Task: estimate the N12 result for a (11-20)-oriented surface of SnAuPdSb (No. 156) (4.2 Å film).
Answer: surface energy 0.59 J/m²

Q: What does DFT-PBEsol give for a (110)-oriented surface of AlMnV4 (No. 123) (6.3 Å film) (remark: doubtful)?
A: The surface energy is 2.70 J/m².

Q: What does r2SCAN+rVV10 give for a (100)-oriented surface of Sn2Mg2Sr (No. 129) (4.7 Å film)?
A: The surface energy is 0.72 J/m².

Task: estimate the HSEsol result for the (11-20) surface of InGa4N2As3 (R3m) (5.6 Å film) (remark: doubtful: it includes the strain energy of another functional's geometry).
Answer: surface energy 0.41 J/m²

Task: estimate the MACE-MPA-0 (machine-learned potential) result for the (110) surface of PtNiSb4 (P2/m) (9.5 Å film).
Answer: surface energy 0.60 J/m²

Task: estimate the SG4 result for a (11-20)-oriented surface of ordered Rb0.5K0.5AgTe (No. 164) (11.8 Å film) (remark: doubtful: it includes the strain energy of another functional's geometry).
Answer: surface energy 0.32 J/m²

Task: estimate the DFT-PBEsol result for a (100)-oriented surface of PbClI (No. 129) (9.5 Å film).
Answer: surface energy 0.10 J/m²

Task: estimate the hybrid DFT (HSE06) result for a (010)-oriented surface of RhTa5 (No. 65) (6.8 Å film) (remark: doubtful: it includes the strain energy of another functional's geometry).
Answer: surface energy 3.12 J/m²

Q: What does DFT (r2SCAN) give for the (010) surface of YWN3 (C2/m) (3.6 Å film)?
A: The surface energy is 1.20 J/m².

Q: What does sX-LDA give for a (110)-oriented surface of Rb2Te5 (No. 12) (6.7 Å film) (remark: doubtful: it includes the strain energy of another functional's geometry)?
A: The surface energy is 0.18 J/m².

Q: What does optB88-vdW give for the (110) surface of NbPd2 (I4/mmm) (9.4 Å film) (remark: doubtful: it includes the strain energy of another functional's geometry)?
A: The surface energy is 1.89 J/m².

Q: What does HSE12 give for a (110)-oriented surface of Co3MoTi4 (No. 123) (8.5 Å film) (remark: doubtful: it includes the strain energy of another functional's geometry)?
A: The surface energy is 2.10 J/m².